We ran r2SCAN+U on NaCu2SnF8 (No. 65) and found that its Cu 3d orbital occupancy per atom is 9.5, its occupied Cu 3d band centre relative to EF is -2.81 eV, its Sn 5s orbital occupancy per atom is 0.5, its occupied Sn 5s band centre relative to EF is -10.01 eV, its Sn 5p orbital occupancy per atom is 0.7 and its occupied Sn 5p band centre relative to EF is -7.63 eV.
We ran r2SCAN+U on TlSn2VF8 (No. 2) and found that its Tl 6s orbital occupancy per atom is 1.9, its centre of gravity of the occupied Tl 6s states with respect to the top of the valence band is -3.65 eV, its Tl 6p orbital occupancy per atom is 0.6, its centre of gravity of the occupied Tl 6p states with respect to the top of the valence band is -3.47 eV, its Sn 5s orbital occupancy per atom is 1.6 and its centre of gravity of the occupied Sn 5s states with respect to the top of the valence band is -3.71 eV.
We ran DFT (r2SCAN) on Ca2PdP2 (No. 12) and found that its Pd 4d orbital occupancy per atom is 9.4, its occupied Pd 4d band centre relative to EF is -3.96 eV, its P 3p orbital occupancy per atom is 4.3 and its occupied P 3p band centre relative to EF is -4.01 eV.
We ran DFT (r2SCAN) on Rh3As2 (P21/m) and found that its Rh 4d orbital occupancy per atom is 8.3, its occupied Rh 4d band centre relative to EF is -2.74 eV, its As 4s orbital occupancy per atom is 1.6, its occupied As 4s band centre relative to EF is -11.88 eV, its As 4p orbital occupancy per atom is 3.3 and its occupied As 4p band centre relative to EF is -4.42 eV.
When Sr2Ni4GeAs3 (No. 115) is calculated with DFT (r2SCAN), the As 4s orbital occupancy per atom is 1.7, the occupied As 4s band centre relative to EF is -11.60 eV, the As 4p orbital occupancy per atom is 4.0 and the occupied As 4p band centre relative to EF is -3.82 eV.
We ran DFT (r2SCAN) on ZnTe6O13 (No. 148) and found that its O 2p orbital occupancy per atom is 5.0 and its centre of gravity of the occupied O 2p states with respect to the top of the valence band is -2.91 eV.
When Zn3Fe8GaO16 (No. 6) is calculated with r2SCAN+U, the Zn 3d orbital occupancy per atom is 9.9, the centre of gravity of the occupied Zn 3d states with respect to the top of the valence band is -6.28 eV, the Fe 3d orbital occupancy per atom is 5.7, the centre of gravity of the occupied Fe 3d states with respect to the top of the valence band is -7.02 eV, the Ga 4s orbital occupancy per atom is 0.5 and the centre of gravity of the occupied Ga 4s states with respect to the top of the valence band is -7.92 eV.
We ran DFT (r2SCAN) on LuPdCuCd (No. 216) and found that its Lu 5d orbital occupancy per atom is 2.4, its occupied Lu 5d band centre relative to EF is -2.61 eV, its Lu 4f orbital occupancy per atom is 14, its occupied Lu 4f band centre relative to EF is -4.96 eV, its Pd 4d orbital occupancy per atom is 9.4 and its occupied Pd 4d band centre relative to EF is -3.21 eV.
We ran r2SCAN+rVV10 on CsTbS2 (R-3m) and found that its Cs 5p orbital occupancy per atom is 6.0, its centre of gravity of the occupied Cs 5p states with respect to the top of the valence band is -7.97 eV, its Tb 5d orbital occupancy per atom is 1.8, its S 3p orbital occupancy per atom is 4.9 and its centre of gravity of the occupied S 3p states with respect to the top of the valence band is -1.37 eV.
We ran r2SCAN+rVV10 on Cs2PdI2Cl2 (No. 25) and found that its Cl 3p orbital occupancy per atom is 5.6 and its centre of gravity of the occupied Cl 3p states with respect to the top of the valence band is -2.39 eV.
We ran r2SCAN+U on MnW3(PO4)6 (No. 146) and found that its Mn 3d orbital occupancy per atom is 5.1, its centre of gravity of the occupied Mn 3d states with respect to the top of the valence band is -1.71 eV, its W 5d orbital occupancy per atom is 3.2, its centre of gravity of the occupied W 5d states with respect to the top of the valence band is -6.62 eV, its P 3p orbital occupancy per atom is 1.0 and its centre of gravity of the occupied P 3p states with respect to the top of the valence band is -7.24 eV.
When NbMnRuGe (F-43m) is calculated with DFT (r2SCAN), the Ge 4s orbital occupancy per atom is 1.3, the occupied Ge 4s band centre relative to EF is -10.33 eV, the Ge 4p orbital occupancy per atom is 2.9 and the occupied Ge 4p band centre relative to EF is -4.71 eV.